Calculations on the (001) face of tetragonal Ag2ZnSiSe4 in I-4 with r2SCAN meta-GGA (remark: may be polar) yield a γ_surf of 0.50 J/m2.
With an independent-particle absorption spectrum (r2SCAN, shifted to HSE06's gap), we obtain for gamma-Ag2WO4 (gap: HSE06, wavelength: 589, thickness: 500) a calculated absorption onset relative to the band gap of 0.93 eV, a refractive index at 589 nm of 2.08 and a birefringence Δn at 589 nm of 0.000.
With r2SCAN meta-GGA, we obtain for triclinic As6O6S2 in P-1 a mean atomic volume of 21.4 Å3/atom.
Calculations on orthorhombic CuGeON in Pmc21 with r2SCAN+rVV10 yield a bulk modulus K of 79 GPa.
With HSE06 hybrid DFT, we obtain for λ-LaBO3 a lattice thermal conductivity along the most conductive direction at room temperature from the Boltzmann transport equation with HSE06 of 3.22 W m-1 K-1.
Calculations on hexagonal Li5Sr2Al5 in P-6m2 with r2SCAN+rVV10 yield a total magnetic moment per atom of 0.00 μB per atom.
With r2SCAN meta-GGA, we obtain for orthorhombic Ca2AlCrO5 in Ima2 a bulk modulus K of 149 GPa.
Calculations on orthorhombic MgSnO3 in Pnma with HSE06 hybrid DFT yield a formation energy from the elements of -2.06 eV per atom.
Calculations on hexagonal In4Se3S in P63mc (gap: HSE06, wavelength: 1550, height: 310) with an index that was given by hand (remark: with an index that was given by hand) yield a smallest centre-to-centre separation of a waveguide pair at λ = 1550 nm of 1302 nm and a highest principal refractive index n_max (1550 nm) of 2.88.
Calculations on LiNbO3-type ZnSnO3 with r2SCAN meta-GGA yield a largest principal value of the r2SCAN BTE lattice thermal conductivity tensor at room temperature of 8.74 W m-1 K-1.
With TASK, we obtain for BaTi2O5 in Pnma a calculated difference between the minimum direct gap and the fundamental gap with the TASK functional of 0.19 eV.
Calculations on ternesite (Ca5Si2O8(SO4)) with r2SCAN meta-GGA yield a D_calc of 2.99 g/cc, an energy relative to competing phases of 2 meV/atom and an atomisation energy per atom of 5.88 eV per atom. Experimentally, Ca5Si2O8(SO4) (Pnma) has a density of 2.95 g/cm³ (silicocarnotite type, single crystal, measured density).
With HSE06 hybrid DFT, we obtain for monoclinic In2HfS3 in P21/m a calculated min. direct gap of 0.79 eV.
With r2SCAN+U, we obtain for monoclinic Mn5O8 in C2/m a bulk modulus K of 157 GPa.
Calculations on Cu2NiTeO6 in Ibca (temperature: 300) with r2SCAN+U yield a r2SCAN+U BTE 4ph share of heat-carrying phonon scattering at room temperature of 16.9 % and a phonon mean free path at 50% cumulative lattice thermal conductivity at room temperature (BTE, r2SCAN+U) of 9.8 nm.
Calculations on tetragonal Co3Ni4 in I4/mmm with r2SCAN meta-GGA yield a rigidity modulus of 104 GPa and a Young's modulus E of 271 GPa.
With r2SCAN+rVV10, we obtain for orthorhombic Bi2SeS2 in Pnma a total magnetic moment per atom of 0.00 μB per atom.
With r2SCAN meta-GGA, we obtain for monoclinic Cu2ZnSiTe2Se2 in C2 a formation energy from the elements of -0.34 eV per atom.
Calculations on cubic CdZn3Se4 in P-43m with G0W0@r2SCAN (with r2SCAN's spin-orbit coupling added) yield a smallest direct bandgap in single-shot GW (G₀W₀) with spin–orbit effects of 2.25 eV and a calculated difference between the direct and fundamental band gaps (G0W0+SOC) of 0.00 eV.
With HSE06 hybrid DFT, we obtain for monoclinic SrLaMgRuO6 in Pc a calculated min. direct gap of 2.58 eV.
With r2SCAN meta-GGA, we obtain for Er2PdGa3 in Cm a ρ(300 K) for 8 nm × 8 nm wire (r2SCAN, SOC-corrected where applicable) of 49.5 micro-ohm cm, an electron transport relaxation time τ_tr at room temperature (Drude model, r2SCAN, incl. any SOC correction) of 9.1 fs, an electrical resistivity due to phonon scattering at 77 K in the Ziman approximation, using r2SCAN with any correction for spin-orbit interaction of 8.20 micro-ohm cm, an ω_p (r2SCAN + SOC correction, if any) of 3.58 eV, a temperature coefficient of the phonon-limited resistivity at room temperature of 0.349 % per K and a r2SCAN electrical resistivity anisotropy ratio (max/min, including any SOC correction) of 1.71.
Calculations on orthorhombic SiS in Cmcm with r2SCAN meta-GGA yield a total magnetic moment per atom of 0.00 μB per atom.
With Meep, on r2SCAN, we obtain for SrRuO3 in Pnma an extinction ratio of the wire grid at 248 nm of 13.1 dB and a pass-axis transmittance of the wire grid at 248 nm of 57 %.
Calculations on rhombohedral La3TbO6 in R-3 with HSE06 hybrid DFT yield a Δn at 193 nm (HSE06 bands) of 0.038 and a HSE06 refractive index at 193 nm of 2.60.